monoclinic ZrO2 [P21/c], Ge on Zr's site next to Si on Zr's site, charge +1, C1 symmetry / RPBE at r2SCAN's lattice / average Si–O bond length over 4 bonds to the defect Si 1.674 Å